First-principles data

MACE-MPA-0 (machine-learned potential) gives MoV$_{2}$C (space group Cmcm, no. 63) (remark: without LO-TO splitting) a highest Γ-point phonon frequency of 418 cm⁻¹.

PBEsol gives Mn$_{5}$Fe$_{2}$Ni$_{7}$ (space group P4/mmm, no. 123) (biaxially strained by +2.4% in the (001) plane) (remark: doubtful) a strain energy of 9.190 meV/atom.

HSE06 predicts that Sm$_{2}$NiZnO$_{6}$ (space group C2/m, no. 12) has a net magnetic moment μ of 1.00 μ_B/atom.

WC gives cadmium telluride (space group P6$_{3}$/mmc, no. 194) (4 GPa) (remark: doubtful) a N(E) within ~0.2 eV of E$_{F}$ of 0.347 states/eV per atom.